crystal & space group & case & theory & remark & result \\
\hline
Ga$_2$V$_2$Nb & - & (001) slab, ~10 Å thick ({110} of the parent tetragonal lattice), outermost V replaced by Ti & HSE12s & - & density of states within about 0.2 eV of the Fermi level 0.395 states/eV per atom; spin polarisation near the Fermi level 12.11 %; largest spin moment on one atom 1.804 μB \\
Zn$_5$Co$_2$La & - & (010) slab, roughly 7 angstroms thick, using the ordered phase's crystallographic axes, outermost zinc atoms replaced by silver & WC & doubtful & density of states within about 0.2 eV of the Fermi level 0.691 states/eV per atom \\
EuPd3 & Pm-3m & - & PBEsol+SOC & - & density of states within about 0.2 eV of the Fermi level 2.419 states/eV per atom; largest spin moment on one atom 6.230 μB; largest orbital moment on one atom, in size 0.938 μB \\
YLa$_2$Mg$_5$ & I4/mmm, tetragonal & (110) surface, 12.9-Å-thick slab & GGA-PBEsol & - & density of states within about 0.2 eV of the Fermi level 1.040 states/eV per atom \\
NiBaGe$_2$ & R-3m, rhombohedral & - & GGA-PBEsol & - & density of states within about 0.2 eV of the Fermi level 0.439 states/eV per atom; mean Fermi velocity 5.178 10⁵ m/s; shear modulus (Hill average) 37.62 GPa; Young's modulus (Hill average) 96.31 GPa; elastic constant C11 137.6 GPa; elastic constant C12 53.29 GPa \\
Ga$_2$Zn$_2$Au$_5$ & - & (001) slab, roughly 10 angstroms thick, using the ordered phase's crystallographic axes, outermost gold atoms replaced by platinum & HSE06 & - & density of states within about 0.2 eV of the Fermi level 0.199 states/eV per atom \\
Hf3TaS2Se6 & P2/m & sheet, 2 layers & HSE06+D3(BJ) & doubtful & density of states within about 0.2 eV of the Fermi level 0.257 states/eV per atom \\
CoLaPO & P4/nmm, tetragonal & (100) surface, 5.8-Å-thick slab & vdW-DF-C09 & - & density of states within about 0.2 eV of the Fermi level 0.330 states/eV per atom; largest spin moment on one atom 0.001 μB \\